{"compound": "tetragonal CrCs4S4", "space_group": "I-42m", "method": "HSE06", "largest local magnetic moment (spin contribution) [μ_B]": 2.149}